compound	case	method	remark	favoured charge state with the Fermi energy at the 4H-SiC VBM [e]	stable charge q for a Fermi energy at the 4H-SiC conduction-band edge [e]
C interstitial near the interface of SiO2 on the (0001) and (000-1) faces of 4H-SiC, model 3	amorphous SiO2 on 4H-SiC(000-1) (C face), interface no. 2, 5.0 Å from the interface into the SiO2, coordinated by 1 O + 1 Si at q = +2 and by 1 O + 2 Si at q = -2	hybrid DFT (HSE06)	one site in one model; shallow levels aren't counted; includes a wider rearrangement of the stack	2	0.00